HSE06 predicts that In4GaP3As2 (space group Imm2) has an E_form of -0.4 eV atom⁻¹.

rSCAN predicts that HfTaGe (space group P4/nmm) (remark: doubtful: it includes the strain energy of another functional's geometry) has an E_form of -0.6 eV atom⁻¹.

r2SCAN+D3(BJ)-ATM gives C4H9Cl2F3O3PSeSb (space group P21/c) an E_form of -0.7 eV atom⁻¹.

PBEsol gives Mg3Al2O6 (space group R3m) an E_form of -2.8 eV atom⁻¹.

PBEsol predicts that Rh3Zn2As (space group P-3m1) has an E_form of -0.4 eV atom⁻¹.

r2SCAN gives Mg4Rh2PtAu (space group R-3m) an E_form of -0.7 eV atom⁻¹.

MS-B86bl predicts that MnPd2Li (space group Fm-3m) has an E_form of -0.4 eV atom⁻¹.

rVV10 predicts that C26H26F2N2S3 (space group P-1) has an E_form of -0.1 eV atom⁻¹.

PBEsol predicts that ordered Sn0.75Ge0.25S (space group R3m) has an E_form of -0.4 eV atom⁻¹.

SevenNet-l3i5 (machine-learned potential) gives MgTiF6 (space group R-3) (remark: doubtful) an E_form of -3.5 eV atom⁻¹.

In experiments on Zr2Si (I4/mcm), the formation enthalpy is -0.724 eV/atom (298 K). PBEsol predicts that Zr2Si (space group I4/mmm) has an E_form of -0.8 eV atom⁻¹.

rMS-RPBEl predicts that HfMoW2Si4 (space group Pmmm) (remark: doubtful: it includes the strain energy of another functional's geometry) has an E_form of 0.0 eV atom⁻¹.